Simulation summary

| Compound | Space group | Case | Method | Remark | Result |
|---|---|---|---|---|---|
| SrCo₆S₈ | #148 | neutral sulfur vacancy (V_S) (4-fold site), 30 atoms/cell | DFT-r2SCAN | doubtful: the average over energy may be far from the value at the Fermi level itself, and can even change the other way | near-Fermi-level density of states (DOS, window half-width ≈ 0.4 eV) 0.638 states/eV per atom |
| Mg₂La₃In(101) | #123 | 14.8 Å thick | MS-B86bl | - | calculated band gap 0.00 eV |
| Hf4S | P2/c | (001) surface, 11.4 Å film | DFT-PBEsol | - | γ_surf 2.09 J/m² |
| LaPt | #63 | neutral lanthanum vacancy (V_La), 24 atoms/cell | OFR2 | - | near-Fermi-level density of states (DOS, window half-width ≈ 0.4 eV) 0.675 states/eV per atom |
| Hg₂NbF₆ | #162 | neutral mercury vacancy (V_Hg), 27 atoms per supercell, pure elements as reference | DFT-r2SCAN | doubtful | formation energy 0.37 eV |
| KCuFCl₂(100) | #140 | 7.0 Å thick | DFT (LDA) | - | near-Fermi-level density of states (DOS, window half-width ≈ 0.2 eV) 0.195 states/eV per atom |
| Sr₂N₂Cl | #15 | neutral chlorine antisite on the nitrogen site (Cl_N), 30 atoms per supercell, pure elements as reference | DFT-PBEsol | - | formation energy 0.85 eV |
| MnBiAsO₅ | #2 | nickel-on-manganese substitution (Ni_Mn), 1 in every 4 substituted | DFT-HSE06 | - | substitution energy E_sub 1.20 eV |
| ReTe₂ | #2 | - | SevenNet-0+D3(BJ) (machine-learned potential) | - | volume 24.0 Å3/atom |
| Pt₂Ag₃(101̄1) | #166 | 7.2 Å thick | HSE12s | - | calculated band gap 0.00 eV |
| NbReS₄ | #2 | vanadium-on-niobium substitution, 1 in every 6 substituted | HSE06+D3(BJ) | doubtful: the cells may differ in a second way, such as a distortion that only some of them made, so their differences needn't come from the stated change | substitution energy E_sub 0.42 eV |
| Sr₂CdO₃ | #71 | neutral interstitial oxygen (Oᵢ), 30 atoms/cell | DD-RSH-CAM | - | calculated widest gap in the density of states around EF 4.636 eV; calculated HOMO-LUMO gap 4.636 eV |